DFT results

| Compound | Case | Functional | Remark | Result |
|---|---|---|---|---|
| a-In–Ga–Zn–O with cation ratio In:Ga:Zn = 5:1:3 | O atom (bonded to 3 In and 1 Zn; 3.33 Å from the defect) at an O vacancy (charge +2; the missing O was bonded to 2 In and 1 Zn; nearest metals Zn at 2.2 Å, In at 2.3 Å, In at 2.7 Å, Zn at 3.2 Å and In at 3.3 Å) | DFT-r2SCAN | not checked against measurements; a learned potential made the glass; without the cell's charged background, about 0.2 eV higher per unit of positive charge; with the core hole its sign may differ | O 1s binding energy shift in the initial-state approximation, relative to the O mean in the pristine film 0.09 eV; initial-state O 1s core-level binding energy shift relative to the same atom in the defect-free structure 0.23 eV |
| amorphous hydrogenated carbon (a-C:H) containing 36 at.% hydrogen (C96H54 model) | one NH3 molecule, static structure, most stable location in one simulation box, center-to-nearest-atom distance in undisturbed glass: 2.6 Å, shortest H···H contact: 2.43 Å | r2SCAN+rVV10 | the glass is a bond-switching model; for the intact gas, which may also react with the glass | q_Bader(molecule) 0.00 e; length of the molecule's longest bond 1.023 Å; largest atomic displacement u_max (glass atoms only) 0.02 Å; glass strain energy 0.00 eV |
| a-In–Ga–Zn–O with cation ratio In:Ga:Zn = 1:3:2 | Zn atom (bonded to 4 O; 3.38 Å from the defect) at interstitial H (charge -1; as a hydroxyl; nearest metals Ga at 2.4 Å, Zn at 2.6 Å, In at 2.9 Å, Zn at 3.0 Å and Zn at 3.0 Å) | DFT-r2SCAN | such values missed their lab check; a learned potential made the glass; metals trap two of the electrons, and in HSE06 such forms are almost never as stable as charge +1; includes a lasting rearrangement of the glass | ⁶⁷Zn NMR quadrupolar coupling parameter C_Q 24.7 MHz; electric field gradient asymmetry parameter 0.42 |
| AbA-BcB stacking configuration of an R-type WS2-on-MoS2 bilayer | site letters run upward, cations lowercase and anions uppercase, layers constrained to equal in-plane lattice constants | rev-vdW-DF2 in Quantum ESPRESSO on VASP's geometries | not checked against measurements | electrostatic potential difference (vacuum above minus vacuum below) -25.2 mV |
| HF adsorbed on bare InAs(110) | coverage 0.64 per nm², intact | r2SCAN+rVV10 | - | shortest bond length between an F atom of the adsorbate and an In atom of the surface 2.54 Å; largest change in F–H bond distance upon adsorption 0.037 Å |
| the gas-phase dissociation CHCl3 → CHCl2 + Cl | - | PBE0-D3(BJ)//ωB97X-D3(BJ) | not checked against measurements | bond cleavage energy at 0 K 3.06 eV |
| La,Ti-codoped polar orthorhombic (Pca2_1) Hf0.5Zr0.5O2 with La on 6.25% and Ti on 3.12% of the cation sites and compensating vacancies on 1.56% of the O sites | at zero stress, one Zr15Hf14La2TiO63 SQS realization, spatially uniform switching, roles of polar and spacer layers exchanged | r2SCAN+rVV10 | - | V‡ per cation site 34.08 Å³; theoretical bandgap (at the transition state) 3.58 eV |
| low-density non-crystalline InGaZnO4 (mass density 5.53 g/cm³) | Ga atom (neighbours O at 1.82, 1.86 and 1.88 Å; nearest metal In at 2.97 Å; 3.99 Å from the defect) with the most spin in its sphere at an O vacancy (charge +1; the missing O was bonded to 1 Ga and 2 Zn; nearest metals Ga at 1.8 Å, Zn at 1.9 Å, Zn at 2.2 Å, Zn at 3.2 Å and Zn at 3.5 Å) | LAK on r2SCAN geometries | a learned potential made the glass; this form is never the stable one in HSE06 | site-projected s spin magnetisation (PAW sphere) 0.087 electrons; p component of the local spin magnetization in the PAW sphere 0.089 electrons; spin-up minus spin-down d occupation in the atom's PAW sphere 0.011 electrons |